First-principles data

r2SCAN predicts that potassium silver telluride (K3AgTe) (space group P63/m, No. 176) has a formation enthalpy of -0.67 eV/atom.

HSE06 gives SrSnS2 (space group Pmc21) (remark: doubtful: it includes the strain energy of another functional's geometry) a formation enthalpy of -1.37 eV/atom.

LDA predicts that barium manganese zinc germanide (Ba4MnZn3Ge4) (space group I-42m, No. 121) (remark: doubtful: it includes the strain energy of another functional's geometry) has a formation enthalpy of -0.39 eV/atom.

LDA predicts that tantalum tungsten molybdenum nitride (TaWMo2N4) (space group P-3m1, No. 164) has a formation enthalpy of -0.90 eV/atom.

HSE06 predicts that the In-Sn compound In7Sn2 (space group P-31m, No. 162) has a formation enthalpy of 0.03 eV/atom.

r2SCAN+D3(BJ) predicts that ordered Mg0.75Hg0.25Te (space group P-43m, No. 215) has a formation enthalpy of -0.81 eV/atom.

rVV10 predicts that Zr3TaSi4Te4 (space group I4mm) has a formation enthalpy of -0.61 eV/atom.

vdW-DF3-opt2 gives Ca4La3YZn4 (space group Cm) (remark: doubtful: it includes the strain energy of another functional's geometry) a formation enthalpy of -0.19 eV/atom.

mBEEF predicts that indium gallium aluminum arsenide (InGaAlAs3) (space group Cm, No. 8) has a formation enthalpy of -0.46 eV/atom.

TM predicts that the Au-Ag-Sn compound Au2AgSn (space group I-4m2, No. 119) has a formation enthalpy of -0.11 eV/atom.

LDA gives Ti4AlSnC2 (space group P-6m2) a formation enthalpy of -0.79 eV/atom.

SCAN gives copper titanium sulfide (Cu4TiS4) (space group I-42m, No. 121) (remark: doubtful: it includes the strain energy of another functional's geometry) a formation enthalpy of -0.74 eV/atom.